| crystal | space group | theory | result |
|---|---|---|---|
| InCuIr2B | P4/mmm | r²SCAN | principal EFG component Vzz at the Ir site -25.6 ×10²¹ V/m²; Ir quadrupolar asymmetry parameter ηQ 0.55; absolute value of eQV_zz/h at the iridium nucleus 505 MHz; Ir NQR frequency ν_NQR (highest line) 265 MHz |
| AuHf2C | R-3m | r²SCAN | principal EFG component Vzz at the Au site -45.8 ×10²¹ V/m²; Au quadrupolar asymmetry parameter ηQ 0.00 |
| IrAt3 | C2/m | r²SCAN+rVV10 | principal EFG component Vzz at the Ir site 3.75 ×10²¹ V/m²; Ir quadrupolar asymmetry parameter ηQ 0.08; absolute value of eQV_zz/h at the iridium nucleus 74.0 MHz; Ir NQR frequency ν_NQR (highest line) 37.0 MHz |
| HgSrRbCl5 | C2/c | r²SCAN+rVV10 | principal EFG component Vzz at the Hg site -10.2 ×10²¹ V/m²; Hg quadrupolar asymmetry parameter ηQ 0.95; absolute value of eQV_zz/h at the mercury nucleus 95.3 MHz; Hg NQR frequency ν_NQR (highest line) 54.3 MHz |
| AuLa5Te4 | I4/m | r²SCAN+rVV10 | principal EFG component Vzz at the Au site -22.5 ×10²¹ V/m²; Au quadrupolar asymmetry parameter ηQ 0.00; absolute value of eQV_zz/h at the gold nucleus 298 MHz; Au NQR frequency ν_NQR (highest line) 149 MHz |
| AuNiY3 | C2/m | r²SCAN | principal EFG component Vzz at the Au site -9.89 ×10²¹ V/m²; Au quadrupolar asymmetry parameter ηQ 0.53 |
| Pt2Ni3La | P6/mmm | r²SCAN | principal EFG component Vzz at the Pt site -20.6 ×10²¹ V/m²; Pt quadrupolar asymmetry parameter ηQ 0.00 |
| Sn2AuPt | P-3m1 | r²SCAN | principal EFG component Vzz at the Pt site -8.17 ×10²¹ V/m²; Pt quadrupolar asymmetry parameter ηQ 0.00; principal EFG component Vzz at the Au site -22.0 ×10²¹ V/m²; Au quadrupolar asymmetry parameter ηQ 0.00; absolute value of eQV_zz/h at the gold nucleus 291 MHz; Au NQR frequency ν_NQR (highest line) 145 MHz |
| KAuS2O8 | P-1 | r²SCAN | principal EFG component Vzz at the Au site 6.29 ×10²¹ V/m²; Au quadrupolar asymmetry parameter ηQ 0.40 |
| Mg2IrAg | P4/mmm | r²SCAN | principal EFG component Vzz at the Ir site 15.8 ×10²¹ V/m²; Ir quadrupolar asymmetry parameter ηQ 0.00 |
| Sc8PtIn3 | P63mc | r²SCAN | principal EFG component Vzz at the Pt site 14.8 ×10²¹ V/m²; Pt quadrupolar asymmetry parameter ηQ 0.00 |
| Au2CsPSe4 | I222 | r²SCAN+rVV10 | principal EFG component Vzz at the Au site -42.2 ×10²¹ V/m²; Au quadrupolar asymmetry parameter ηQ 0.29 |
| Cu4AuAl | C2/m | r²SCAN | principal EFG component Vzz at the Au site 6.52 ×10²¹ V/m²; Au quadrupolar asymmetry parameter ηQ 0.59; absolute value of eQV_zz/h at the gold nucleus 86.2 MHz; Au NQR frequency ν_NQR (highest line) 45.5 MHz |
| AlAuPd | Cmcm | r²SCAN | principal EFG component Vzz at the Au site -5.08 ×10²¹ V/m²; Au quadrupolar asymmetry parameter ηQ 0.22 |
| PtPd2Ta | I4/mmm | r²SCAN | principal EFG component Vzz at the Pt site -23.9 ×10²¹ V/m²; Pt quadrupolar asymmetry parameter ηQ 0.00 |
| Ga2AuSc | P4/mmm | r²SCAN | principal EFG component Vzz at the Au site 3.66 ×10²¹ V/m²; Au quadrupolar asymmetry parameter ηQ 0.00 |